LDA run on Re2SSe7W2 in P3m1 (remark: doubtful: it includes the strain energy of another functional's geometry) finished: energy of formation = -0.41 eV/atom
PW91 run on Ag2NiSn in Pm finished: energy of formation = 0.10 eV/atom
LDA run on Ru3Si2 in P-6m2 finished: energy of formation = -0.12 eV/atom
r2SCAN+rVV10 run on O7SiY2Zr in Cm finished: energy of formation = -3.62 eV/atom
PBE+D3(BJ) run on Pt3SSe7Ti in Pm (remark: doubtful: it relaxed to a cell whose proportions differ from the given one's by over 8%) finished: energy of formation = -0.54 eV/atom
GGA-PBEsol run on AlAs4Ga6P3 in R3m finished: energy of formation = -0.36 eV/atom
MS2 run on As2SeTe2 in R3m (remark: doubtful: it includes the strain energy of another functional's geometry) finished: energy of formation = -0.01 eV/atom
GGA-PBEsol run on Ag3Au3Sn2 in R-3m (remark: doubtful: it includes the strain energy of another functional's geometry) finished: energy of formation = -0.03 eV/atom
LDA run on O6PbSnZr2 in Pmm2 finished: energy of formation = -2.74 eV/atom
GGA-PBE run on FeNi2Pt2 in Imm2 (remark: doubtful: it includes the strain energy of another functional's geometry) finished: energy of formation = -0.10 eV/atom
GGA-PBEsol run on Ge5Si in P3m1 finished: energy of formation = 0.01 eV/atom
PW91 run on AuZn3SbO6 in R-3c (remark: doubtful: it includes the strain energy of another functional's geometry) finished: energy of formation = -0.97 eV/atom